Calculated properties

orthorhombic GaBN2 (Aem2) was studied in rev-vdW-DF2, where its average electron effective mass equals 0.54 m_0.